First-principles data

We ran r2SCAN on tetragonal barium palladium hydride BaPdH₂ in P4₂/mmc, No. 131 and found that its total magnetic moment per atom is 0.00 μ_B/atom.

We ran r2SCAN on orthorhombic Ho-Mg compound Ho₂Mg in Cmcm, No. 63 (remark: 4f moments left out) and found that its total magnetic moment per atom is 0.00 μ_B/atom.

When 3R beta-indium(III) selenide is calculated with r2SCAN+rVV10, the total magnetic moment per atom is 0.00 μ_B/atom.

When CsCu2P in P4/nmm is calculated with r2SCAN+rVV10, the total magnetic moment per atom is 0.00 μ_B/atom.

We ran r2SCAN+rVV10 on orthorhombic nickel selenate in Cmcm, No. 63 and found that its total magnetic moment per atom is 0.00 μ_B/atom.

When Cs2U2O7 in C2/m is calculated with r2SCAN, the total magnetic moment per atom is 0.00 μ_B/atom.

We ran r2SCAN on trigonal lithium aluminum disulfide in P3m1, No. 156 and found that its total magnetic moment per atom is 0.00 μ_B/atom.

When hexagonal titanium osmium boride TiOsB in P6̄2m, No. 189 is calculated with r2SCAN, the total magnetic moment per atom is 0.00 μ_B/atom.

When monoclinic thallium tellurite in Cm, No. 8 is calculated with r2SCAN+rVV10, the total magnetic moment per atom is 0.00 μ_B/atom.

We ran r2SCAN+rVV10 on cubic strontium antimonide SrSb₄ in Im3̄m, No. 229 and found that its total magnetic moment per atom is 0.00 μ_B/atom.

When YBeSi in P63/mmc is calculated with PBE, the total magnetic moment per atom is 0.00 μ_B/atom.

We ran r2SCAN+rVV10 on rhombohedral strontium tin arsenide Sr₁₄Sn₃As₁₂ in R3, No. 146 and found that its total magnetic moment per atom is 0.00 μ_B/atom.